| Crystal | Symmetry | System | Functional | Remark | Result |
|---|---|---|---|---|---|
| titanium(III) oxyfluoride (TiOF) | R-3m | +1% biaxial strain in (0001), no Poisson relaxation | AM05 | - | magnetic moment 0.33 Bohr magnetons per atom |
| Ce3ZrO8 | C2/c | +1.2% biaxial strain in the (010) plane | DFT-PBEsol | - | volume per atom 12.9 Å^3/atom |
| Co3Ir4Ru | P2 | - | DFT-PBEsol | doubtful | magnetic moment 0.41 Bohr magnetons per atom |
| GeBiGaTe4 | P2 | - | PET-OMAD-S (machine-learned potential) | without LO-TO splitting | ω_max(Γ) 215 cm^-1 |